Calculated properties

Q: What does r²SCAN+rVV10 give for triclinic ordered Pb$_2$CdO$_2$Br$_{1.5}$Cl$_{0.5}$ (P1)?
A: The mean nearest-neighbour (NN) distance of bromine for a coordination number of 2 is 2.866 Å.

Task: estimate the DFT (LDA) result for a (110)-oriented cubic AlCuPt surface (F-43m) (10.2 Å thick film) (remark: doubtful: it includes the strain energy of another functional's geometry).
Answer: γ$_{surf}$ 1.45 J/m²

Task: estimate the DFT-PBEsol result for a (100)-oriented monoclinic MnCr$_5$ surface (C2/m) (12.6 Å thick film) (remark: doubtful).
Answer: density of states within about 0.2 eV of the Fermi energy 0.945 states/eV per atom, spin polarisation in the vicinity of the Fermi level 13.36 % and largest local magnetic moment (spin contribution) 2.294 μB

Task: estimate the HSE12s result for the (110) surface of HgSb2 (I41/amd) (4.1 Å film) (remark: doubtful: it includes the strain energy of another functional's geometry).
Answer: γ$_{surf}$ 0.02 J/m²

Task: estimate the DFT-PBEsol result for orthorhombic CPb$_3$ (Pmmn).
Answer: cell volume per atom 27.9 Å³/atom

Q: What does hybrid DFT (HSE06) give for the (110) surface of AgCuAu2Sn2 (Cmme) (5.3 Å film)?
A: The density of states within about 0.2 eV of the Fermi energy is 0.304 states/eV per atom.

Task: estimate the DFT (r2SCAN) result for In3BN4 (P63mc).
Answer: lattice constant a 6.572 Å and c 5.356 Å

Task: estimate the hybrid DFT (HSE06) result for a (11-20)-oriented trigonal ordered In$_{0.75}$Al$_{0.25}$Sb surface (P3m1) (9.1 Å thick film).
Answer: average nearest-neighbor distance ⟨d$_{NN}$⟩ 2.751 Å, slab thickness between the outermost nuclei 7.521 Å and minimum distance between any two atoms 2.629 Å

Q: What does DFT (LDA) give for a sheet of monoclinic SnZrS$_2$Se$_2$ (C2/m) (2 ML)?
A: The calculated bandgap is 0.00 eV.

Task: estimate the DFT-PBEsol result for orthorhombic ordered Ta$_{0.75}$Nb$_{0.25}$Ni$_2$Cu (Fmm2).
Answer: density of states within about 0.4 eV of the Fermi energy 0.585 states/eV per atom and excess enthalpy over a mechanical mixture of Pmmn NbNi$_2$Cu and Pmmn TaNi$_2$Cu 0.023 meV atom⁻¹

Q: What does DFT (r2SCAN) give for a (10-10)-oriented hexagonal Al$_3$MnSc$_3$Si$_2$ surface (P-62m) (5.7 Å thick film) (remark: not the ground state)?
A: The work function is 3.55 eV.

Q: What does DFT-PBEsol give for a (110)-oriented chalcopyrite SnZnN$_2$ surface (5.0 Å thick film)?
A: The ionisation energy is 5.38 eV.